compound; symmetry; functional; result
AgIn5Se8; P-42m; rev-vdW-DF2; formation enthalpy -0.46 eV/atom
Ni3Ti-type TiPd3; -; r2SCAN; "mean imaginary relative permittivity ε″ due to interband transitions in the 800–2500 nm range 29.9; spectrally averaged (700–1350 nm) volume-normalised absorption of a small nanosphere in water 1.8 μm² per μm³; spectrally averaged (400–700 nm) volume-normalised absorption of a small nanosphere in water 7.7 μm² per μm³"